Computed values

Formula; Case; Functional; Remark; log10(reaction probability per collision from the gas) at 300 °C, site blocking by the layer ignored
the reaction Ru(CH3)Cp(CO)2* → RuCp(CO)2* + CH3* on Ru(0001) precovered with 6.3 CH3 per nm²; 1.59 nm² cell; harmonic transition-state theory on RPBE//rev-vdW-DF2; "the layer rearranges into a higher form than its reference, and a lower one may exist; the search may have missed a lower arrangement of the layer; any barrier to entering the layer is left out; may be too fast, as any rise to the separated fragments isn't counted"; -29.9